| formula | system | method | remark | 298 K enthalpy referenced to the isolated reactants [kJ mol⁻¹] |
|---|---|---|---|---|
| intermediate of the gas-phase ligand exchange Ir(acac)(cod) + AlCl3 → Ir(cod)Cl + Al(acac)Cl2 | singlet, with both the old and the new bonds; acac: acetylacetonate, cod: 1,5-cyclooctadiene | PW6B95-D3(BJ)//ωB97X-D3(BJ) | not checked against measurements | -150.2 |
| reactant complex of the gas-phase ligand exchange SiF4 + Si(CH3)3(N(CH3)2) → SiF3N(CH3)2 + SiF(CH3)3 | spin multiplicity 1 | ωB97M-V//ωB97X-D3(BJ) | not checked against measurements | -35.2 |
| SnCl4·CH3C(O)OH adduct preceding gas-phase protolysis to Sn(CH3C(O)O)Cl3 and HCl | spin multiplicity 1 | ωB97M-V//ωB97X-D3(BJ) | not checked against measurements | -38.7 |
| reactant adduct in the vapor-phase ligand-exchange step Ga(CH3)F2 + Al(CH3)3 → Ga(CH3)2F + Al(CH3)2F | spin multiplicity 1 | PBE0-D3(BJ)//ωB97X-D3(BJ) | not checked against measurements | -55.4 |
| an intermediate of the gas-phase ligand exchange ScBr3 + TiCl4 → ScBr2Cl + TiBrCl3 | singlet, with both the old and the new bonds | ωB97M-V//ωB97X-D3(BJ) | not checked against measurements | -74.3 |
| the reactant complex of the gas-phase protolysis Cu(acac)2 + CH3CH(CH3)OH → Cu(CH3CH(CH3)O)(acac) + Hacac | doublet; Hacac: acetylacetone (enol), acac: acetylacetonate | ωB97M-V//ωB97X-D3(BJ) | not checked against measurements | -40.4 |
| reactant complex of the gas-phase protolysis NiCp2 + PH3 → Ni(PH2)Cp + CpH | triplet state | PW6B95-D3(BJ)//ωB97X-D3(BJ) | not checked against measurements | -6.8 |
| Al(CH3)2Cl·CH3C(O)OH adduct preceding gas-phase protolysis to Al(CH3C(O)O)(CH3)2 and HCl | spin multiplicity 1 | ωB97M-V//ωB97X-D3(BJ) | not checked against measurements | -121.7 |
| ligand-transfer intermediate in the gas-phase reaction PtCl2(CO)2 + GeH4 → PtHCl(CO)2 + GeH3Cl | S = 0, its only reacting bonds being the original Pt–Cl and the newly formed Pt–H | PBE0-D3(BJ)//ωB97X-D3(BJ) | not checked against measurements | 28.8 |
| pre-reaction complex of the gas-phase ligand exchange Ta(CH3)3Cl2 + SiH3N(CH3)2 → Ta(N(CH3)2)(CH3)2Cl2 + SiH3CH3 | spin multiplicity 1 | PW6B95-D3(BJ)//ωB97X-D3(BJ) | not checked against measurements | -21.1 |
| the reactant complex of the gas-phase ligand exchange TiH2I2 + AlH3 → TiH3I + AlH2I | singlet | PBE0-D3(BJ)//ωB97X-D3(BJ) | not checked against measurements | -191.8 |
| intermediate in the oxidative addition reaction Mo(C6H6)(CO)2 + CH4 → MoH(C6H6)(CH3)(CO)2 in the gas phase | singlet, containing both reactant and product bonds, off the reaction pathway | PBE0-D3(BJ)//ωB97X-D3(BJ) | not checked against measurements | -42.6 |